Crystal	Symmetry	Case	observed	Method	Result
ZrMoN2	P-6m2, #187	neutral V_{N} defect, 36-atom supercell	-	WC	mean density of states in a window of roughly ±0.4 eV centred on EF 0.318 states/eV per atom
InGaAl2N4	P3m1, #156	(11-20) slab, 4.9 Å thick film	-	DFT (LDA)	theoretical smallest direct gap 0.888 eV
wurtzite cadmium(II) selenide	-	(11-20) slab, 4.3 Å thick film	CdSe (wurtzite, P63mc): ionisation energy 6.62 eV (photothreshold)	HSE06@PBE	VBM depth below vacuum 6.50 eV
Al3PN2	Cmc2_1, #36	-	-	PET-OMAD-S (machine-learned potential)	bulk elastic modulus 148 GPa